DFT (r2SCAN) predicts that a Si vacancy with added H near the interface of SiO2 on Si0.75Ge0.25(001) strained to Si (0.9 Å into the Si0.75Ge0.25 from interface 1) (remark: one site in one model; the passivant doesn't stay bonded at the defect; the defect moves or rebonds away from this site; this method missed its lab check) has an equilibrium Si-H bond length, charge state 0 of 1.485 angstrom, a Si-H stretch harmonic vibrational frequency in the 0 charge state of 2186 cm⁻¹, an anharmonic Si-H stretch wavenumber, charge state 0 of 2105 cm⁻¹, a harmonic vibrational frequency of the Si-D stretch, charge 0 of 1572 cm⁻¹ and an anharmonic Si-D stretch wavenumber at charge state 0 of 1531 cm⁻¹.

hybrid DFT (HSE06) gives a nitrogen antisite on the boron site in cubic BN (net magnetization 1 μB (q = -1), 0 μB (q = -2), metastable geometry for q = -2) a (-1/-2) double acceptor level above the valence band of 5.42 eV and a (-1/-2) double acceptor level below the conduction band of 0.36 eV.